Calculated properties

- Ba₃ScTe₅ (No. 193): HSE06 with spin-orbit coupling HSE06 energy separation between the Fermi level and the nearest Weyl or Dirac point 1.39 eV, Weyl node separation (nodes closest to EF, HSE06) 0.00 Å⁻¹, log10 of the conduction electron concentration in cm⁻³ at room temperature (HSE06) 21.2, minimum bandgap over a sphere centred on the nearest Weyl or Dirac node, calculated with HSE06 0.083 eV, distance between the Fermi level and the nearest Dirac point by HSE06 1.39 eV